1. Ge3Te2Cl6 (P-3, trigonal): DFT-PBEsol net magnetization 0.00 μB/atom
2. 3R-TaS2 (R3m, rhombohedral): optB86b-vdW net magnetization 0.00 μB/atom
3. Ti3Ir2ZnO (Fd-3m, cubic): DFT-r2SCAN net magnetization 0.00 μB/atom
4. Sc2Au3Al5 (Cmc21): DFT-r2SCAN net magnetization 0.00 μB/atom
5. LiVO2 (C2/m, monoclinic): r2SCAN+U (remark: the magnetic order is undecided) net magnetization 0.00 μB/atom
6. BeSi4S9 (P42/mnm, tetragonal): DFT-r2SCAN net magnetization 0.00 μB/atom
7. Ba4In2O7 (Cmcm, orthorhombic): r2SCAN+rVV10 net magnetization 0.00 μB/atom
8. YMgAu4 (F-43m): DFT-r2SCAN net magnetization 0.00 μB/atom
9. CoNi2 (Cmcm, orthorhombic): DFT-r2SCAN net magnetization 1.10 μB/atom
10. HgS (I41/acd): r2SCAN+rVV10 net magnetization 0.00 μB/atom
11. CuAl3As2Te2 (P-4m2): DFT-r2SCAN net magnetization 0.00 μB/atom
12. ZrAlGe2 (P4/mmm, tetragonal): DFT-r2SCAN net magnetization 0.00 μB/atom
13. Sc2Ir5InB2 (P4/mbm): DFT-r2SCAN net magnetization 0.00 μB/atom
14. Cs2CdGeTe4 (Pca21, orthorhombic): r2SCAN+rVV10 net magnetization 0.00 μB/atom
15. PtHfO4 (Pnma): DFT-r2SCAN net magnetization 0.00 μB/atom
16. TmHO (P-43m, cubic): DFT-r2SCAN (remark: 4f moments left out) net magnetization 0.00 μB/atom
17. SrCu9Au4 (I4/mcm): DFT-r2SCAN net magnetization 0.00 μB/atom
18. MoSi2 (P6222): DFT-r2SCAN net magnetization 0.00 μB/atom
19. WBeC2 (I-42d, tetragonal): DFT-r2SCAN net magnetization 0.00 μB/atom
20. Ta2C (Pnnm, orthorhombic): DFT-r2SCAN net magnetization 0.00 μB/atom
21. LiAgGe (P63/mmc): DFT-PBEsol net magnetization 0.00 μB/atom
22. BaZrTeO6 (P312): PBE0 net magnetization 0.00 μB/atom
23. Cu3O4 (P4/mnc, tetragonal): r2SCAN+U net magnetization 0.00 μB/atom
24. TiNb2Al (P42/mmc, tetragonal): DFT-r2SCAN net magnetization 0.00 μB/atom
25. Sr3Ir2O8 (P-62c, hexagonal): DFT-r2SCAN net magnetization 0.00 μB/atom
26. NaThSb2 (Pbcm, orthorhombic): optB86b-vdW net magnetization 0.00 μB/atom
27. KBa2FeGe2O8 (P-3m1, trigonal): r2SCAN+U net magnetization 0.00 μB/atom
28. Ca2GeSe3 (Cm, monoclinic): r2SCAN+rVV10 net magnetization 0.00 μB/atom
29. LaY(BF4)6 (R-3, rhombohedral): DFT-r2SCAN net magnetization 0.00 μB/atom
30. GaSbSe (P-3m1, trigonal): r2SCAN+rVV10 net magnetization 0.00 μB/atom
31. Sb4Si3O12 (C2, monoclinic): DFT-r2SCAN net magnetization 0.00 μB/atom
32. LaNdO2(O2) (Cm, monoclinic): DFT-r2SCAN (remark: 4f moments left out) net magnetization 0.00 μB/atom